Simulation summary

Within r²SCAN, the (110) surface of ZrAg2In (Fm-3m) (7.1 Å film) is found to have a density of states within about 0.2 eV of the Fermi energy of 0.640 states/eV per atom.
The (110) surface of NbRh2Al3 (P4/mmm) (6.2 Å film) was studied in HSE, where its density of states within about 0.2 eV of the Fermi energy equals 0.490 states/eV per atom.
Within HSE, a (100) slab of Sc2Pt2Ga (~8 Å thick, indexed on the ordered crystal's axes, outermost Ga replaced by In) is found to have a density of states within about 0.2 eV of the Fermi energy of 0.497 states/eV per atom.
A (100) slab of SrScIn (~7 Å thick, indexed on the ordered crystal's axes, outermost In replaced by Mg) was studied in HSE, where its density of states within about 0.2 eV of the Fermi energy equals 0.831 states/eV per atom.
A (110)-oriented surface of Ag5Al2 (I4/mmm) (10.8 Å thick layer) was studied in HSE, where its density of states within about 0.2 eV of the Fermi energy equals 0.296 states/eV per atom.
Within r²SCAN, a (100)-oriented surface of CoNiSi4 (Pmmn) (5.6 Å thick layer) (remark: doubtful) is found to have a density of states within about 0.2 eV of the Fermi energy of 0.465 states/eV per atom.
A (11-20)-oriented surface of VHfNbC3 (P3m1) (6.2 Å thick layer) was studied in r²SCAN+rVV10+SOC, where its density of states within about 0.2 eV of the Fermi energy equals 0.386 states/eV per atom.
Within DFT-LDA, the (001) surface of MnNiP (P4/nmm) (11.6 Å film) is found to have a density of states within about 0.2 eV of the Fermi energy of 0.581 states/eV per atom, a DOS spin polarization near E_F of 15.04 % and a maximum local spin moment of 4.052 Bohr magnetons.
Within DFT-LDA, a (101) slab of Ca2ScPd3 (film thickness ~10 Å, plane indexed on the ordered lattice) is found to have a density of states within about 0.2 eV of the Fermi energy of 0.613 states/eV per atom.
Within HISS, YCo2Si2 (I4/mmm) is found to have a density of states within about 0.2 eV of the Fermi energy of 0.201 states/eV per atom.
Nb5Ir4Pd (P4/mmm) was studied in SOGGA, where its density of states within about 0.2 eV of the Fermi energy equals 0.830 states/eV per atom.
Within r²SCAN+SOC, the (110) surface of MgRh2Al (P4/mmm) (8.5 Å film) is found to have a density of states within about 0.2 eV of the Fermi energy of 0.496 states/eV per atom.
A (100) slab of BaZn2InSn (film thickness ~9 Å, plane indexed on the ordered lattice) was studied in GGA-PBEsol (remark: doubtful), where its density of states within about 0.2 eV of the Fermi energy equals 0.408 states/eV per atom.
Ta5WRu4 (P4/mmm) was studied in HSE, where its density of states within about 0.2 eV of the Fermi energy equals 0.741 states/eV per atom.
Within HSE, a (010)-oriented surface of Sr2IrGe (Amm2) (11.8 Å thick layer) is found to have a density of states within about 0.2 eV of the Fermi energy of 0.483 states/eV per atom.
A (10-10)-oriented surface of FeCo5 (P-3m1) (6.8 Å thick layer) was studied in GGA-PBEsol (remark: doubtful: the cells may differ in a second way, such as a distortion that only some of them made, so their differences needn't come from the stated change), where its density of states within about 0.2 eV of the Fermi energy equals 1.095 states/eV per atom, its DOS spin polarization near E_F equals -61.62 % and its maximum local spin moment equals 2.446 Bohr magnetons.